low-density a-InGaZnO$_4$ model with ρ = 5.53 g·cm⁻³, O atom (of a hydroxyl; neighbours Ga at 1.94 Å (which has 4 O), Zn at 2.08 Å (4 O), Zn at 2.11 Å (4 O); H at 0.986 Å; 0.99 Å from the defect) at interstitial H (charge +1; as a hydroxyl; nearest metals Zn at 2.5 Å, Ga at 2.5 Å, Zn at 2.5 Å, Ga at 2.7 Å and Zn at 3.0 Å) / HSE06 on r2SCAN geometries (remark: such values missed their lab check; a learned potential made the glass) / quadrupole coupling C_Q of ¹⁷O -5.39 MHz / field-gradient asymmetry η 0.61
monoclinic (P21/c) Hf0.5Zr0.5O2 with Ti on 37.5% of the cation sites, stress-free, one quasi-random Ti12Hf10Zr10O64 cell / PBEsol (remark: not checked against measurements) / mean optical permittivity 5.92
gaseous Nb(OH), name: hydroxoniobium / B2GP-PLYP-D3(BJ)//ωB97X-D3(BJ) (remark: the triplet is spin-contaminated, so the true gap may differ much) / electronic energy of the triplet relative to the quintet 0.41 eV
HfZrO4 in Pc, Si on Hf's site, polar orthorhombic phase, Hf and Zr in alternate (001) planes, charge +1, spin 1/2, about C1 symmetry, nucleus: Zr with 7 O at 2.10 to 2.22 Å, 2.14 Å from the atom with the most spin / HSE06 (remark: the isotropic part is numerically unsure by about 3 MHz; the isotropic part lacks core polarization) / principal ⁹¹Zr hyperfine value (smallest in size) 7.91 MHz / principal ⁹¹Zr hyperfine value (middle in size) 8.88 MHz / principal ⁹¹Zr hyperfine value (largest in size) 9.90 MHz
Si dangling bond back-bonded to three C atoms near the interface of SiO$_2$ on the polar faces of 4H-SiC (model 3), 0.6 Å into the 4H-SiC from interface 1, the Si face, (0001), of 4H-SiC against SiO2, total charge +1, reaction: Si-H → bare Si + H in a nearby bond / HSE06 + transition-state theory with a kT/h prefactor (remark: one path at one site in one model; the bonds that change differ from those named; this method missed its lab check) / log10 of the zero-point-corrected reverse rate per second (at 125 °C) 2.3 / log10 of the zero-point-corrected reverse rate per second (at 400 °C) 6.9
gas-phase reaction e + IrFCl → IrF + Cl⁺ + 2e / r2SCAN-D4//ωB97X-D3(BJ) (remark: not checked against measurements; includes a large, rough spin-orbit shift) / thermochemical threshold energy at 0 K 17.30 eV
the aqueous cleavage of the Ge-N bond of Ge(OH)3-NHGe(OH)3 (a cluster model of the oxidised surface of a nitride of Ge) by H3PO4, 3 further explicit waters, etchant at 1 mol/L, associative path / PBE0-D3(BJ)/SMD//B3LYP-D4 (remark: this method missed its lab check) / Gibbs energy of the reactant complex relative to the separated reactants (25 °C) -2.5 kJ/mol / Gibbs energy of the first transition state relative to the separated reactants (Ge-O forms, 25 °C) 8.2 kJ/mol / Gibbs energy of the intermediate relative to the separated reactants (adduct, 25 °C) -16.5 kJ/mol / Gibbs energy of the second transition state relative to the separated reactants (Ge-N breaks, 25 °C) -0.2 kJ/mol / Gibbs energy of the product complex relative to the separated reactants (25 °C) -39.0 kJ/mol
a-In–Ga–Zn–O with cation ratio In:Ga:Zn = 2:2:1, O atom (bonded to 2 Ga and 1 Zn at 1.82 to 1.94 Å), melt-quench model no. 7, without defects / r2SCAN (remark: such values missed their lab check; a learned potential made the glass; the sign means little, as η is near 1) / quadrupole coupling C_Q of ¹⁷O 3.80 MHz / field-gradient asymmetry η 0.96
missing O atom near the interface of amorphous HfO$_2$ with amorphous InGaZn$_4$O$_7$, site with 1 In and 3 Zn neighbors in amorphous InGaZn$_4$O$_7$, 5.5 Å away from interface 1 / TASK (remark: one site in one model; a nearby site is lower; a lower state of another sort isn't counted; not converged with the cell's size; a lower structure may be missing; the same calculation in HSE06 missed its lab check) / effective correlation energy U (charge +1) -0.89 eV
gas-phase DEA channel Ni(N$_2$) + e⁻ → Ni⁻ + N$_2$ / ωB97M-V//ωB97X-D3(BJ) (remark: not checked against measurements; unsure, as CCSD(T) disagrees) / thermochemical threshold energy at 0 K -0.83 eV
gas-phase dissociative ionization e⁻ + isoprene → CH3C(CH2)CCH2⁺ + H + 2 e⁻, parent molecule: 2-methyl-1,3-butadiene / ωB97M-V//ωB97X-D3(BJ) / thermochemical threshold energy at 0 K 11.43 eV
*CH$_3$N(CH)CH$_3$ → *CH$_3$N(C)CH$_3$ + *H over Cu(111) / harmonic transition-state theory on rev-vdW-DF2 (remark: this method missed its lab check on barriers) / log10 of the forward rate constant in s⁻¹ (200 °C) 7.4 / log10 of the forward rate constant in s⁻¹ (300 °C) 8.4 / log10 of the forward rate constant in s⁻¹ (400 °C) 9.1 / log10 of the backward rate constant in s⁻¹ (300 °C, per site at unit coverages) 7.1
Si–Si oxidation by HO$_2$⁻(aq) in silicon modeled as the SiF$_3$-SiH$_3$ cluster, 3 extra explicit H2O, [etchant] = 1 M, multistep oxidation pathway / r2SCAN-D4/SMD//B3LYP-D4 (remark: this method missed its lab check; no saddle was found, so a constrained structure stands in for it) / Gibbs energy of the first transition state relative to the separated reactants (Si-O forms, 25 °C) 26.7 kJ/mol
C$_2$H$_4$/hydroxylated m-ZrO$_2$(-111), bridging OH density 4.5 nm⁻², molecular adsorbate, areal density 0.75 nm⁻² / r2SCAN+rVV10 / deformation energy of the surface 0.05 eV / deformation energy of the adsorbate 0.00 eV / interaction energy of the deformed adsorbate and surface -0.61 eV / nonlocal dispersion term of the adsorption energy -0.23 eV / zero-point energy change on adsorption 0.05 eV / highest harmonic wavenumber of the adsorbate 3214 cm-1
bare Ru(0001) slab, reaction [C5H14NSi]* + Ru(EtCp)(NC4H4) → EtCp* + [C5H14NSi]Ru(NC4H4)* (Ru(EtCp)(NC4H4) = (ethylcyclopentadienyl)(pyrrolyl)ruthenium) at a full inhibitor layer of (dimethylamino)trimethylsilane (bound by SiMe3(NMe2) → SiC5H14N* + ½ H2; 1.9 per nm²), in-plane cell area 1.57 nm², pressure of the gas 10 Pa / transition-state theory on rev-vdW-DF2//r2SCAN+rVV10 (remark: not checked against measurements; from a constrained structure, not a true saddle; with estimated vibrations) / log10 of the rate constant of the reaction from the adsorbed state in s⁻¹ (250 °C) -34.1
gas-phase reaction e + ReH$_3$ → ReH$_2$ + H⁺ + 2e / CCSD(T)//ωB97X-D3(BJ) (remark: not checked against measurements; a ground state's spin is unsure) / thermochemical threshold energy at 0 K 16.17 eV
SiOCH, modeled as methylated amorphous SiO$_2$ with 2.8 Si-CH$_3$ and 1.4 OH per nm², reaction O-H* + Ru(EtCp)(dmpd) → O-Ru(EtCp)* + Hdmpd (Ru(EtCp)(dmpd) = (2,4-dimethylpentadienyl)(ethylcyclopentadienyl)ruthenium), surface cell area 1.45 nm² / rev-vdW-DF2//r2SCAN+rVV10 (remark: r2SCAN+rVV10 missed its lab check on barriers; one patch of a glass that a learned potential made; the saddle may be that of another motion; the slab may have a lower form) / activation barrier (from the adsorbed state) 1.31 eV / transition-state energy (relative to the separated reactants) 0.48 eV
TiC in Fm-3m, randomly placed N atoms on C sites, 12.0 per 100 lattice sites, or 24% of the C sites / PBEsol / density of states at the Fermi level 0.22 states/(eV atom)
P atom adsorbed on the Si-terminated TaSi$_2$(10-12) surface / RPBE//rev-vdW-DF2 (remark: the same calculation in rev-vdW-DF2 missed its lab check) / formation energy (against PH3(g) and H2(g)) -1.08 eV
the bcc Mo(110) / about 15 Å of melt-quenched TaN / bcc Mo(110) junction, the lowest in energy of 3 small samples, listed from the bottom up, close-packed rows parallel / r2SCAN (remark: a learned potential made the glass) / mean Bader charge of the interlayer's N atoms -1.68 e / mean Bader charge of the interlayer's Ta atoms 1.59 e
wurtzite Al0.75Sc0.25N with Si on 18.8% of the cation sites and compensating vacancies on 6.25% of the cation sites, stress-free, one quasi-random Al24Sc12Si9N48 cell / HSE06 on r2SCAN+rVV10 geometries (remark: this method missed its lab check) / computed band gap (counting any defect levels) 3.8 eV
the reaction SiH3Br* → SiH2Br* + H* on Mo(111) / optB88-vdW//rev-vdW-DF2 (remark: the same calculation in rev-vdW-DF2 missed its lab check; it probably has a faster way to split) / activation barrier from the adsorbed reactant 0.02 eV / energy of the transition state relative to the gas-phase reactant -1.98 eV
gas-phase reaction ZnMe(OtBu) → ZnMe(OH) + Me2C=CH2 / CCSD(T)//PBE0-D3(BJ) (remark: not checked against measurements) / reaction enthalpy at 298 K 60.9 kJ/mol
gas-phase dissociation C2H3Cl⁻ (in loosely held pieces) → CHClCH⁻ (as loosely held pieces) + H, parent molecule: chloroethylene / ωB97M-V//ωB97X-D3(BJ) (remark: not checked against measurements; the ion is at best metastable) / dissociation energy at 0 K 1.44 eV